DFT results

interstitial nitrogen near the interface of SiO2 on Si3N4, 1.2 Å deep in the amorphous SiO2 measured from interface #1, number of bonds: 1 to N for charge +3 e, 3 to Si for charge -3 e / HISS (remark: one site in one model; one charge is only metastable; its rebonding leaves an atom further out short of a bond; not converged with the cell's size; the same calculation in HSE06 missed its lab check) / trap energy ET − EV for the +3/+2 transition, with respect to the a-Si3N4 valence band: -0.65 eV